DFT results

CaTiMoO6 (space group P312), +1% uniaxial strain along [0001] | DFT-PBEsol | calculated minimum direct band gap 2.813 eV
BiC₂Ta (space group R3m) | DFT-PBE | calculated minimum direct band gap 1.193 eV